First-principles data

According to HISS, interstitial C atom in the vicinity of the a-HfO<sub>2</sub>/a-In<sub>3</sub>GaZn<sub>2</sub>O<sub>8</sub> interface (0.9 Å into the amorphous In3GaZn2O8 from interface 2, bonded to 3 O at charge +4, bonded to 1 In + 2 O at charge +2) (remark: one site in one model; a metastable level in HSE06; the glass itself may hold the carrier; includes a wider rearrangement of the stack; not converged with the cell's size; the same calculation in HSE06 missed its lab check) has a thermodynamic transition level ε(+3/+2) relative to the valence band maximum of amorphous In<sub>3</sub>GaZn<sub>2</sub>O<sub>8</sub> of 2.39 eV.
At the DFT-HSE06 level, defect complex of C_O and H near the interface of amorphous Al<sub>2</sub>O<sub>3</sub> on amorphous In<sub>3</sub>GaZn<sub>2</sub>O<sub>8</sub> (at a depth of 0.3 Å in amorphous Al<sub>2</sub>O<sub>3</sub> from interface 1) (remark: one site in one model; a metastable level; the glass itself may hold the carrier; includes a wider rearrangement of the stack; its depth differs with its charge; this method missed its lab check) shows a thermodynamic transition level ε(+4/+3) relative to the valence band maximum of amorphous In<sub>3</sub>GaZn<sub>2</sub>O<sub>8</sub> of 1.62 eV.